DFT results

Crystal  Symmetry  System  Method  Remark  Result
GeHf₂Mn₃  P6₃/mmc  (101̄2) slab  DFT (r2SCAN)  -  surface energy γ 2.16 J/m^2
BiMo₂O₁₀  P2₁/m  -  RPA, on the try's structure  too small to rank the orders  E_AFM − E_FM (RPA) 0.0 meV per magnetic atom
Fe₈Ir  I4/mmm  -  DFT (r2SCAN)  -  mass per unit volume 9.67 g/cm3; E_compound − E_competing phases 6 meV/atom; crystal binding energy relative to isolated atoms 5.02 eV/atom; electronic density of states at the Fermi level N(E_F) 0.67 per eV per atom
O₉V₃Zr  C2  double counting: following, bands: pbesol, kelvin: 600  PBEsol+DMFT at 600 K  -  percentage of magnetic-ion-derived states at the poorer edge of the DMFT gap E_g, reported as 0 if E_g is zero or set by a wide band 17 %
CaCoIn₅  P4/mmm  -  DFT (r2SCAN)  -  enthalpy of formation -0.23 eV/atom
delafossite silver indium oxide  R3̄m  -  DFT (r2SCAN)  -  relative energy of the chalcopyrite phase 240 meV/atom
YCo2Ge2  I4/mmm  no spin  DFT (r2SCAN)  -  enthalpy of formation -0.55 eV/atom
Ba₂GeS₄  Pnma  (010) slab  r²SCAN+rVV10  -  surface energy γ 0.47 J/m^2
Li4Ni3Ti3Sb2O16  C2/m  -  r²SCAN+U  -  highest magnetic moment on any atom 1.68 Bohr magnetons; spontaneous magnetization 0.00 T; energy change from FM to the most stable non-FM ordering -2 meV per magnetic atom
rhombohedral aluminum carbide  -  -  diffusion Monte Carlo on cohesion (with LDA's fixed nodes)  -  diffusion Monte Carlo cohesive energy 5.50 eV/atom
Sb₂Se₂Te  C2/m  -  a photovoltaic cell's simulation (drift-diffusion, with HSE06's gap and AMSET on r²SCAN's bands)  -  solar cell efficiency 0.84 %; solar cell fill factor in sunlight 33 %; I_sc per watt of incident sunlight 428 mA/W; PV cell open circuit voltage under solar irradiation 0.06 V
Cu₅Li₂O₁₄Si₄  P1̄  -  r²SCAN+U+rVV10  -  highest magnetic moment on any atom 0.73 Bohr magnetons; spontaneous magnetization 0.00 T; energy change from FM to the most stable non-FM ordering -6 meV per magnetic atom
Rb4CuSi2O7  P-1  -  r²SCAN+U  -  B_0 38 GPa
BaCoO₂  P3₁21  gap: HSE06, wavelength: 589, thickness: 500  r²SCAN+U with independent particles and HSE06's gap, where absorption reaches 1 per μm  0.73 eV above the gap  photon energy at α = 1 × 10⁴ cm⁻¹ 3.49 eV
C₁₆H₁₂N₂ClF  P1̄  (001) slab  r²SCAN+rVV10  -  surface energy γ 0.12 J/m^2
Cl₄MgNa₂  Pbam  -  r²SCAN+rVV10  -  mean atomic volume 21.6 Å3/atom